Crystal & Space group & Case & Method & Remark & Result \\
\hline
Cd$_{3}$MgSe$_{4}$ & P3m1, trigonal & V$_{\mathrm{Mg}}^{0}$, supercell size: 32 atoms & HSE & - & calculated largest gap near E$_{F}$ 1.024 eV; calculated electronic gap between occupied and empty levels 0.550 eV; net μ$_{spin}$ per cell 2 μB; max. atomic spin moment m$_{s}$ 0.393 μB \\
(010)-oriented GaO surface & Immm, orthorhombic & 7.9 Å slab & HISS & - & ionization potential (IP) 6.24 eV \\
orthorhombic NbKO$_{3}$ & - & C$_{\mathrm{i}}^{0}$, supercell size: 30 atoms & DD-RSH-CAM & - & calculated largest gap near E$_{F}$ 2.395 eV; calculated electronic gap between occupied and empty levels 2.395 eV \\
(001)-oriented CdGeO$_{3}$ surface & C2/c, monoclinic & 10.5 Å slab & N12-SX & - & calculated band gap 3.03 eV \\
RuWV & - & (100)-cut slab, about 8 Å thick, with iron in place of the outermost ruthenium & GGA-PBEsol & - & near-Fermi-level density of states (DOS, window half-width ≈ 0.2 eV) 1.106 states/eV per atom; spin polarisation of the electronic states near the Fermi level -23.55 %; max. atomic spin moment m$_{s}$ 2.425 μB \\
Hg$_{6}$SeTe$_{5}$ & P2, monoclinic & As$_{\mathrm{Te}}$ (site 1 of 3), substituted fraction x = 1/10 & r²SCAN & - & length of lattice vector a 7.923 angstrom; b-axis length 4.585 angstrom; c-axis length 10.22 angstrom; mean dopant–neighbour distance over the 4 closest atoms 2.698 angstrom; volume change per atom -3.712 % \\
PdPt$_{4}$Ru & P4/mmm, tetragonal & - & HSE & - & calculated band gap 0.00 eV \\
BiWSc$_{2}$O$_{8}$ & Cmmm, orthorhombic & - & HSE & - & near-Fermi-level density of states (DOS, window half-width ≈ 0.4 eV) 0.101 states/eV per atom \\
(10$\bar{1}$0)-oriented Pt$_{6}$FeV$_{2}$ surface & P$\bar{6}$2m, hexagonal & 19.1 Å slab & r2SCAN+rVV10 & not the ground state & magnetic moment per atom 0.53 Bohr magnetons per atom \\
WV$_{2}$ & I4/mmm, tetragonal & O$_{\mathrm{i}}^{0}$, supercell size: 27 atoms & HSE & - & near-Fermi-level density of states (DOS, window half-width ≈ 0.4 eV) 0.730 states/eV per atom \\
(001)-oriented AuAgTe surface & C2/m, monoclinic & 5.6 Å slab & r²SCAN & - & electron affinity 4.60 eV \\
Cu$_{2}$PtCo & P4mm, tetragonal & - & r²SCAN & - & magnetic moment per atom 0.52 Bohr magnetons per atom \\